First-principles data

At the r2SCAN level, missing O atom near the interface of amorphous La2O3 with amorphous SiO2 (2-coordinated site (all Si) in amorphous SiO2, 5.8 Å away from interface 2) (remark: one site in one model; a metastable level in HSE06; the same calculation in HSE06 missed its lab check) shows a transition level above valence band of amorphous La2O3 (+1/0) of 0.73 eV.